Simulation summary

HSE06 hybrid DFT gives Cu3Au-type Ir₃Hf (2 GPa) a wavenumber of the lowest-lying optical phonon at the Brillouin zone centre (negative if imaginary) of 142.7 cm⁻¹.
HISS+SOC gives ZrCu₂Se₃ (C2/m) a theoretical bandgap of 1.30 eV.
HSE06 hybrid DFT predicts that ScBaLiP₂ (I4̄m2) has a theoretical bandgap of 1.39 eV.
HSE06 hybrid DFT gives Ga₄NP₂Sb (P4̄m2) an elastic tensor component C33 of 129.4 GPa, an elastic tensor component C44 of 61.12 GPa, a Poisson's ratio (Voigt–Reuss–Hill average) of 0.256, a Vickers hardness H_V from an empirical formula of 7.920 GPa, a longitudinal sound speed in the polycrystalline material of 5.620 km/s and a transverse wave speed c_T in a polycrystalline solid of 3.217 km/s.
PET-OMat-S (machine-learned potential) gives CuAg₂Fe (P4/mmm) a wavenumber of the lowest-lying optical phonon at the Brillouin zone centre (negative if imaginary) of 82.02 cm⁻¹.
HSE06 hybrid DFT predicts that HgCs₂ClBr₃ (Immm) has a theoretical E_g^dir of 3.115 eV.
PET-MAD-S 1.6 (machine-learned potential) predicts that Mg5Se2Te3 (R3m) has an average volume per atom of 30.6 A^3/atom.
r2SCAN meta-GGA predicts that Os₂Ca₂Ge₂C (C2/m) (strained +2.4% in shear between [010] and [001]) has a mean nearest-neighbour (NN) spacing of 2.267 Å, a minimum first-shell distance around Os of 1.867 Å and a largest Os–ligand distance in the first coordination shell of 1.867 Å.
r2SCAN meta-GGA predicts that Ga₂IrRhBa (I4̄m2) has a theoretical bandgap of 0.00 eV.
r2SCAN meta-GGA predicts that Al₆RhSr (P4/mmm) has a lattice parameter a of 4.293 Å, a unit cell dimension c of 8.563 Å, a density ρ of 3.709 g cm⁻³ and a mean nearest-neighbour (NN) spacing of 2.645 Å.
HSE06 hybrid DFT gives Cr3Si-type Nb₃Si a formation energy per atom of -0.45 eV per atom.
mBEEF predicts that Pd₃Sc₂Mg (P4/mmm) (under uniaxial strain of +3.6% in the [110] direction) (remark: doubtful) has an electronic DOS in a window of about ±0.2 eV centered on the Fermi energy of 0.468 states/eV per atom.
r2SCAN meta-GGA gives Zn₂Cd₂S₃Se (Pmm2) a directional harmonic mean hole mass ⟨1/m_h*⟩⁻¹ of 0.373 m₀.
HISS gives SrMgAg2Si2 (C2/m) a theoretical bandgap of 0.00 eV.
AFQMC predicts that zincblende gallium monoarsenide (F4̄3m) has an E_coh of 3.397 eV per atom. Measurements on it find a cohesive energy of 3.25 eV per atom (zincblende).
PET-OMAD-S (machine-learned potential) predicts that BeCd3S2Te2 (Fmm2) has an average volume per atom of 25.9 A^3/atom.
HSE06 hybrid DFT predicts that SrRa₃O₄ (Cmmm) has a theoretical bandgap of 3.11 eV.
DFT (PBEsol) gives SnHf₂GeO₈ (Cmmm) a transverse wave speed c_T in a polycrystalline solid of 3.626 km/s and a θ_D^el of 532.1 K.
DFT (PBEsol) gives barium silicide (BaSi₂) (P4₃32) a wavenumber of the lowest-lying optical phonon at the Brillouin zone centre (negative if imaginary) of 54.84 cm⁻¹.
PBEsol+DMFT gives ZnRhIrTa (I4̄m2) (under uniaxial strain of -0.75% in the [001] direction) a maximum long-time d-shell magnetic moment in the paramagnetic phase of 0.000 μ_B, a maximum equal-time d-shell moment of 1.187 μ_B and a quasiparticle mass enhancement 1/Z of 1.030.
DFT-LDA gives ZrLaB₄ (P6/mmm) an electronic DOS in a window of about ±0.2 eV centered on the Fermi energy of 0.318 states/eV per atom, a Voigt–Reuss–Hill shear modulus of 176.6 GPa, a Young's modulus E in the Hill approximation of 404.8 GPa, an elastic tensor component C11 of 422.0 GPa, an elastic tensor component C12 of 56.37 GPa and an elastic tensor component C13 of 87.76 GPa.
PBEsol+SOC gives TaTiSi (Fmmm) an electronic DOS in a window of about ±0.2 eV centered on the Fermi energy of 0.675 states/eV per atom.
DFT-LDA gives Sn₂Cu₂Co (P3m1) (16 GPa) a theoretical bandgap of 0.00 eV.
HSE06 hybrid DFT predicts that GaAuSrN (P4/nmm) (remark: doubtful: it includes the strain energy of another functional's geometry) has a formation energy per atom of -0.48 eV per atom.
DFT (PBEsol) gives PtZr₂Si₂ (P4/mbm) a theoretical bandgap of 0.00 eV.
PET-OMat-S (machine-learned potential) predicts that Co₂YP₂ (Fmmm) has an average volume per atom of 13.8 A^3/atom.
DFT (PBEsol) predicts that B₂PSb (P4̄m2) has a wavenumber of the lowest-lying optical phonon at the Brillouin zone centre (negative if imaginary) of 203.0 cm⁻¹, a direction-averaged lattice contribution to the thermal conductivity at 300 K of 194.7 W/m·K, a κ_L (⊥ c, 300 K) of 221.1 W/m·K, a lattice thermal conductivity parallel to c (300 K) of 141.8 W/m·K and a directionally averaged lattice thermal conductivity at 300 K without isotope scattering of 256.6 W/m·K.
GFN1-xTB (tight binding) predicts that B₃N₂As (I4̄m2) (under uniaxial strain of -3.6% in the [001] direction) has an average volume per atom of 8.1 A^3/atom.
PET-OMat-S (machine-learned potential) gives HfGeS₂ (R3̄m) (at the lattice parameters of HfSnS₂) a wavenumber of the lowest-lying optical phonon at the Brillouin zone centre (negative if imaginary) of -30.70 cm⁻¹.
HSE06 hybrid DFT predicts that Ag₂MgSiTe₄ (I4̄2m) (-3% biaxial (100) strain at constant perpendicular cell length) has a mean nearest-neighbour (NN) spacing of 2.589 Å, a minimum first-shell distance around Ag of 2.720 Å and a largest Ag–ligand distance in the first coordination shell of 2.728 Å.
mBJ gives SrBaNaO₆I (F4̄3m) an electron band mass of 0.66 m₀.
PBEsol+D3(BJ) predicts that Zn₃HgS₂Se₂ (Amm2) (remark: doubtful: it includes the strain energy of another functional's geometry) has a formation energy per atom of -0.57 eV per atom.